Calculated properties

formula & symmetry & functional & sizes of spin moments (with spin-orbit coupling, Mn) [μB] \\
\hline
Ca2MnPtO6 & C2/m & r2SCAN+U & 2.68 \\